DFT results

At the DFT-HSE06 level, the (001) surface of La3PAs2 (space group Immm) (6.4 Å film) (remark: doubtful: the run may have ended in a false, metastable or unconverged electronic or spin state) shows a calculated bandgap of 0.00 eV.

According to DFT (LDA), neutral W on the Mo site (WMo) (site 1 of 2) in WMo₃Se₈ (space group No. 44) (supercell size: 24 atoms, reference: pure elements) (remark: doubtful: it includes the strain energy of another functional's geometry) has an E_form of 0.38 eV.

According to DFT-PBEsol, a (001) slab of ScPtIn₂ (space group No. 63) (t_film = 11.4 Å) has a calculated bandgap of 0.00 eV.

At the DFT-PBEsol level, a (100) slab of Mg₂CdZnO₄ (space group No. 121) (t_film = 4.7 Å) shows a surface energy σ of 2.29 J m-2.